At the r²SCAN with semicore states level, an O atom (bonded to 2 In and 1 Zn at 1.92 to 2.12 Å) in amorphous form of InGaZnO₄ (defect-free, melt-quenched sample 4) (remark: such values missed their lab check; a learned potential made the glass) shows a C_Q(¹⁷O) of 4.93 MHz.